{"compound": "V₃Si/AlP (001) contact", "method": "r²SCAN with HSE06 band edges", "remark": "this method failed a lab check: a barrier's change between two contacts on one III–V crystal; this method failed a lab check: a barrier's change between two nitrides or other such compounds on Si or Ge", "n-type SBH [eV]": 0.69, "p-type SBH [eV]": 1.57}
{"compound": "Mo(110) on BaO(001) (rock salt structure)", "method": "r²SCAN+rVV10 with HSE06 band edges", "n-type SBH [eV]": 0.59}
{"compound": "Cr3Si on AlN(0001)", "method": "r²SCAN with HSE06 band edges", "remark": "this method failed its lab check", "n-type SBH [eV]": 2.10, "p-type SBH [eV]": 3.51}
{"compound": "Ni in place of Ti at the interface of C54-TiSi2(311) on Si(111)", "system": "1.3×10¹⁴ per cm²", "method": "HSE", "remark": "another sort of site lies lower; an idealized interface; the same calculation in r2SCAN failed its lab check", "electron barrier height [eV]": 0.45, "Schottky barrier height to p-type material, φ_Bp [eV]": 0.70}
{"compound": "HfTe₂/single-layer antimonene junction", "method": "r²SCAN+rVV10 with HSE06 band edges", "remark": "this method failed a lab check: a barrier's change between two contacts, against spectra", "n-type SBH [eV]": 1.401, "p-type SBH [eV]": 0.068}
{"compound": "Ag(111) on ZrO2(100) (polar orthorhombic hafnia structure)", "method": "r²SCAN+rVV10 with HSE06 band edges", "n-type SBH [eV]": 1.22}
{"compound": "Ni (001) bonded to BaSO₄ (001)", "method": "r²SCAN+rVV10 with HSE06 band edges", "n-type SBH [eV]": 3.86}
{"compound": "amorphous Sm₀.₉Ta₀.₁O₁.₆/GaN", "method": "r²SCAN with hybrid band edges", "remark": "a learned potential made the glass; this method failed a lab check: barrier for electrons; 4f levels left out", "CBO (Sm₀.₉Ta₀.₁O₁.₆ − GaN) [eV]": 1.304}
{"compound": "Eu/BP (001) contact", "method": "r²SCAN with HSE06 band edges", "remark": "this method failed a lab check: a barrier's change between two contacts on one III–V crystal; this method failed a lab check: a barrier's change between two nitrides or other such compounds on Si or Ge", "n-type SBH [eV]": 1.00, "p-type SBH [eV]": 0.95}
{"compound": "NiSi₂ (111)/single-layer WS₂ junction", "method": "r²SCAN+rVV10 with HSE06 band edges", "remark": "this method failed a lab check: a barrier's change between two contacts, against spectra", "n-type SBH [eV]": 0.773, "p-type SBH [eV]": 1.293}
{"compound": "Y3Au2 on β-Ga2O3(100)", "method": "r²SCAN with HSE06 band edges", "remark": "this method failed its lab check", "n-type SBH [eV]": 0.09, "p-type SBH [eV]": 4.10}
{"compound": "Ir(111) on CaMoO4(112) (scheelite structure)", "method": "r²SCAN+rVV10 with HSE06 band edges", "n-type SBH [eV]": 1.18}